compound & theory & remark & result \\
\hline
amorphous Se$_{0.66}$Sb$_{0.19}$As$_{0.15}$ & r2SCAN+rVV10 & a learned potential made the glass & mass density ρ$_{m}$ 4.844 g/cm³; elastic modulus 18.265 GPa; mean bond distance 2.534 Å; energy of formation ΔE$_{f}$ -0.080 eV atom⁻¹ \\
amorphous Zr$_{0.7}$La$_{0.3}$O$_{1.85}$ & r2SCAN+rVV10 & a learned potential made the glass & dens. 5.74 g/cm³ \\